1. Ni [Fm-3m], Ga migration by the vacancy mechanism, path: the lowest for long-range travel, on Ni's site, paired with a vacancy of Ni: DFT (PBEsol) (remark: the same calculation in RPBE missed its lab check) migration volume (positive if pressure raises the barrier) 1.6 Å³, slope of the migration barrier with tensile biaxial strain in the (111) plane -33 meV/%, slope of the migration barrier with tensile strain under uniaxial stress along [100] (minimum over orientations) -87 meV/%, slope of the migration barrier with tensile strain under uniaxial stress along [100] (maximum over orientations) 41 meV/%
2. α-alumina [R-3c], Mg–C defect pair (Mg_Al–C_Al), charge +2, spin 1, about C1 symmetry, nucleus: O with 4 Al at 1.86 to 2.03 Å, 2.5 Å from the atom with the most spin: HSE06 hybrid DFT principal ¹⁷O hyperfine value (smallest in size) 0.82 MHz, principal ¹⁷O hyperfine value (middle in size) 0.85 MHz, principal ¹⁷O hyperfine value (largest in size) -26.6 MHz, core-polarization part of the isotropic ¹⁷O hyperfine coupling 7.52 MHz